Task: estimate the r²SCAN result for orthorhombic Mg2Ni2H (110) (Cmce) (non-spin-polarized).
Answer: work function 3.57 eV

Task: estimate the r²SCAN result for the (10-11) surface of CaCo2N2 (P-3m1).
Answer: work function 3.67 eV

Q: What does r²SCAN give for the (10-11) surface of Ti2CuBe3 (P63/mmc)?
A: The work function is 4.09 eV.

Q: What does r²SCAN give for monoclinic Co3Si5 (010) (C2/m) (non-spin-polarized)?
A: The work function is 5.01 eV.

Q: What does r2SCAN+rVV10 give for tetragonal CdSn2As2 (112) (I4_1/amd)?
A: The work function is 4.91 eV.

Q: What does r2SCAN+D4 give for orthorhombic LiHgBi (301) (Pnma)?
A: The work function is 3.72 eV.

Q: What does r²SCAN give for the (10-11) surface of MgMn3Te6 (P-31c)?
A: The work function is 5.24 eV.

Q: What does r²SCAN give for the (011) surface of lautite (CuAsS) (Pnma)?
A: The work function is 5.08 eV.

Q: What does r²SCAN give for tetragonal FeZn (100) (P4/mmm)?
A: The work function is 4.24 eV.

Task: estimate the GGA-PBEsol result for cubic ReTc3 (221) (Pm-3n).
Answer: work function 4.52 eV

Task: estimate the r²SCAN result for orthorhombic Cu8O11 (310) (Fdd2).
Answer: work function 6.29 eV

Task: estimate the r²SCAN result for tetragonal Co3O2F4 (110) (P4_2/mnm).
Answer: work function 6.50 eV

Q: What does r²SCAN give for cubic Ca2MnAl3 (110) (P4_332)?
A: The work function is 3.72 eV.

Q: What does r²SCAN give for the (103) surface of Nb2V5CrBeB4 (P4/mcc) (no spin)?
A: The work function is 4.35 eV.

Task: estimate the r²SCAN result for hexagonal Zr5Pb3Si (11-20) (P6_3/mcm).
Answer: work function 3.99 eV

Task: estimate the r²SCAN result for monoclinic Zr4V3CrAs4 (30-1) (P2_1/m).
Answer: work function 3.73 eV